First-principles data

We ran HSE06 on SrAuBi (P-6m2) and found that its E_form is -0.77 eV per atom.
When MgCdSe2 (R3m) is calculated with PBEsol, the E_form is -0.89 eV per atom.
We ran RPA@r²SCAN on TiCr2Mn (F-43m) and found that its E_form is -0.06 eV per atom.
We ran WC on ZnAl4Sb4S (R3m) and found that its E_form is -0.26 eV per atom.
When LiTiPdIn (F-43m) is calculated with SevenNet-l3i5 (machine-learned potential), the E_form is -0.48 eV per atom.
We ran r²SCAN+D3(BJ) on SnSiGe2S4Se4 (C2/m) and found that its E_form is -0.38 eV per atom.
We ran r²SCAN+D4 on Sr2ThLi2S5 (C2/m) and found that its E_form is -2.19 eV per atom.
We ran HSE06 on RbK4AgSb2 (R-3m) and found that its E_form is -0.46 eV per atom.
We ran r2SCAN on TaNbAsP3 (Cm) and found that its E_form is -0.71 eV per atom.
We ran LDA on RbPTe3 (Immm) (remark: doubtful: it includes the strain energy of another functional's geometry) and found that its E_form is -0.23 eV per atom.
When aluminium tantalate (AlTaO4) (Cmmm) is calculated with HSE06 (remark: doubtful: it includes the strain energy of another functional's geometry), the E_form is -3.02 eV per atom.
We ran r2SCAN on SrMgGe (Pnma) and found that its E_form is -0.63 eV per atom.
When FrCs3Pt2H4 (Amm2) is calculated with MS2, the E_form is -0.24 eV per atom.
When TiV2Rh9 (P-3m1) is calculated with MS-PBEl, the E_form is -0.54 eV per atom.
We ran rev-vdW-DF2 on Rh2ZnGe (Fm-3m) and found that its E_form is -0.48 eV per atom.
We ran PBEsol on K2YBiTe4 (P2/m) and found that its E_form is -1.00 eV per atom.
When Na6In2As3P (Cm) is calculated with LDA, the E_form is -0.43 eV per atom.
We ran LDA on SnSb2Se2Te2 (R3m) (remark: doubtful: it includes the strain energy of another functional's geometry) and found that its E_form is -0.16 eV per atom.
We ran PBEsol on Er3Sb2Te (P-3m1) and found that its E_form is -1.27 eV per atom.
When Mg4ZnO5 (I4/mmm) is calculated with PBEsol+D3(BJ) (remark: doubtful: it includes the strain energy of another functional's geometry), the E_form is -2.77 eV per atom.
We ran r²SCAN+rVV10 on Cd5SeTe4 (I-4) and found that its E_form is -0.55 eV per atom.
We ran r2SCAN on Ca4LaYN4 (P2/m) and found that its E_form is -1.21 eV per atom.
We ran rev-vdW-DF2 on HfTi3Zr4N2 (Fmmm) (remark: doubtful: it includes the strain energy of another functional's geometry) and found that its E_form is -0.78 eV per atom.
We ran r2SCAN on TiHf4AlC2 (P-6m2) and found that its E_form is -0.66 eV per atom.
We ran PBEsol on CuAl2-type CuIn2 and found that its E_form is -0.01 eV per atom.
We ran MACE-MPA-0 (machine-learned potential) on Ti4AgZn (P4/mmm) (remark: doubtful: it relaxed to a cell whose proportions differ from the given one's by over 8%) and found that its E_form is -0.11 eV per atom.
When AgCuIn2Se4 (I-42m) is calculated with PBEsol, the E_form is -0.38 eV per atom.
When MgCd3Te4 (P3m1) is calculated with r2SCAN, the E_form is -0.69 eV per atom.
We ran r²SCAN+D4 on LaCdZnAl2 (I-4m2) and found that its E_form is -0.40 eV per atom.
We ran rev-vdW-DF2 on InAl4P4Sb (R3m) (remark: doubtful: it includes the strain energy of another functional's geometry) and found that its E_form is -0.43 eV per atom.
When ZnIn2TiO6 (R3) is calculated with mBEEF, the E_form is -2.18 eV per atom.
We ran PET-OMat-S+D3(BJ) (machine-learned potential) on Na4Ag2Br3Cl3 (Amm2) and found that its E_form is -1.47 eV per atom.